DFT results

Formula	Symmetry	Method	Remark	Result
In3Ni2Sr3	C2/m, no. 12	DFT-r2SCAN	-	computed band gap 0.0 eV
Fe2HfP2	P-3m1, no. 164	DFT-r2SCAN	-	elastic constant (C11) 213 GPa; elastic constant (C12) 78.2 GPa; elastic constant (C13) 77.7 GPa; elastic constant (C33) 274 GPa; elastic constant (C44) 90.8 GPa; elastic constant (C14) 26.4 GPa
BaPtAs2O8	P-3, no. 147	DFT-r2SCAN	-	mean Bader basin volume (Ba) 24.8 Å³; mean Bader basin volume (Pt) 12.1 Å³; mean Bader basin volume (As) 7.9 Å³; mean Bader basin volume (O) 14.4 Å³
Al2CuKCl8	R-3, no. 148	r2SCAN+rVV10	-	electron mass (in the ab plane) 0.43 m_e; electron mass (along c) 0.51 m_e
C2H8Cl2MnN4O2	Iba2, no. 45	r2SCAN+rVV10	-	elastic constant (C11) 36.2 GPa; elastic constant (C12) 27.2 GPa; elastic constant (C13) 8.8 GPa; elastic constant (C22) 49.9 GPa; elastic constant (C23) 8.2 GPa; elastic constant (C33) 31.9 GPa
ordered ScPt2Ge0.5Si0.5	Amm2, no. 38	DFT-r2SCAN	-	bulk modulus 181 GPa
La3Rh2Ge4	C2/m	DFT-r2SCAN	-	mean Bader charge (La) 1.44 e; mean Bader charge (Rh) -0.82 e; mean Bader charge (Ge) -0.67 e
BaCu9Ge4	I4/mcm	DFT-r2SCAN	metallic, and in good metals electrons carry most of the heat	bulk over shear modulus 1.89; longitudinal sound speed 4.91 km/s; transverse sound speed 2.73 km/s; mean sound speed 3.04 km/s; Debye temperature 370 K; minimum lattice thermal conductivity 0.96 W/(m K)
AuAgBa4	P4/mmm, no. 123	DFT-r2SCAN	-	magnetisation 0.011 T; spin polarisation at Fermi level -15 %
RuSr3O6	P1, no. 1	DFT-r2SCAN	-	elastic constant (C11) 161 GPa; elastic constant (C12) 73.8 GPa; elastic constant (C13) 68.1 GPa; elastic constant (C22) 169 GPa; elastic constant (C23) 68.8 GPa; elastic constant (C33) 173 GPa
Ca2IrPt3Sn4	P-4m2	DFT-r2SCAN	-	mean Bader charge (Ca) 1.46 e; mean Bader charge (Ir) -0.95 e; mean Bader charge (Pt) -1.35 e; mean Bader charge (Sn) 0.52 e
Pt3Ti2Mg	Cmmm, no. 65	DFT-r2SCAN	-	mean Bader basin volume (Mg) 5.1 Å³; mean Bader basin volume (Ti) 9.7 Å³; mean Bader basin volume (Pt) 22.7 Å³
Bi2MgSr	P4/nmm, no. 129	r2SCAN+rVV10	-	mean Bader basin volume (Sr) 21.5 Å³; mean Bader basin volume (Mg) 7.9 Å³; mean Bader basin volume (Bi) 48.5 Å³
PbAuSb	P63mc, no. 186	r2SCAN+rVV10	-	mean Bader charge (Au) -0.70 e; mean Bader charge (Pb) 0.63 e; mean Bader charge (Sb) 0.07 e
Cu2NiSc	I4/mmm, no. 139	DFT-r2SCAN	-	interband ε2 (0.5 eV) 11; interband ε2 (0.75 eV) 9.4; interband ε2 (1 eV) 9.7; interband ε2 (1.25 eV) 13; interband ε2 (1.5 eV) 22; interband ε2 (2 eV) 24
ZnCo4Mn	C2/m, no. 12	DFT-r2SCAN	-	states at the Fermi level 0.62 per eV per atom
SrTeS3	Pnma, no. 62	r2SCAN+rVV10	-	mean electron mass 0.80 electron masses
PuRb4O5	I4, no. 79	r2SCAN+U	-	energy above hull 23 meV/atom; density 5.29 g/cm³
H2SO4	C2/c	r2SCAN+rVV10	-	mean Bader basin volume (H) 1.4 Å³; mean Bader basin volume (S) 3.5 Å³; mean Bader basin volume (O) 16.5 Å³
Al2Ga2YCa	P-3m1, no. 164	DFT-r2SCAN	-	permittivity at 633 nm (ε1) 2.3; permittivity at 633 nm (ε2) 16
Pd12Pt3Cu	P4/mmm	DFT-r2SCAN	-	volume 15 Å³ per atom
Mn3TaHf2	P63/mmc, no. 194	DFT-r2SCAN	-	mean Bader basin volume (Hf) 15.8 Å³; mean Bader basin volume (Ta) 20.6 Å³; mean Bader basin volume (Mn) 15.9 Å³
Ca2Ag3Al	Fmmm	DFT-r2SCAN	-	energy of formation -0.2 eV per atom
Pd3SmS4	Pm-3n, no. 223	DFT-r2SCAN	-	nearest neighbours (Pd–S) 2.37 Å; nearest neighbours (Sm–S) 2.90 Å
AgPt6Mn	P4/mmm, no. 123	DFT-r2SCAN	-	states at Fermi level with spin-orbit coupling 0.87 per eV per atom
HfCaRb2Te4	P2/m, no. 10	r2SCAN+rVV10	-	electron density of states mass 1.3 m_e; effective density of conduction states at 300 K 3.9e+19 per cm³; distance to the next conduction band 0.99 eV; hole mass 0.41 m_e; hole density of states mass 0.60 m_e; effective density of valence states at 300 K 1.2e+19 per cm³
Ni9Rh2Cu	P4/mmm	DFT-r2SCAN	-	resistivity times mean free path along worst axis 11.0 ×10⁻¹⁶ Ω m²; spin polarisation of current 44 %
C22H28I2N4O2PtS2	P-1, no. 2	r2SCAN+rVV10	-	electrons per atom (filled shells, N 2p) 3.4; band centre from the valence band top (filled shells, N 2p) -6.22 eV; electrons per atom (filled shells, H 1s) 0.7; band centre from the valence band top (filled shells, H 1s) -5.74 eV; electrons per atom (filled shells, Pt 5d) 8.9; band centre from the valence band top (filled shells, Pt 5d) -2.08 eV
MoTi5C6	C2/m, no. 12	DFT-r2SCAN	-	unscreened plasma energy of free electrons 4.47 eV; least unscreened plasma energy over polarisations 4.07 eV; lowest plasmon 12.40 eV; sunlight absorbed by an opaque piece 50 %; daylight through a 10 nm film 25 %; width of hyperbolic range 0.00 eV
NpTl2GeS4	P2/m, no. 10	r2SCAN+rVV10	-	energy of formation -0.9 eV per atom
V3Ti3C	Fd-3m, no. 227	DFT-r2SCAN	-	states at the Fermi level per eV per atom of its element (Ti 3d) 0.84; states at the Fermi level per eV per atom of its element (V 3d) 1.09; states at the Fermi level per eV per atom of its element (C 2p) 0.14
MnZnP2O7	P-1, no. 2	r2SCAN+U	-	mean electron mass 0.49 electron masses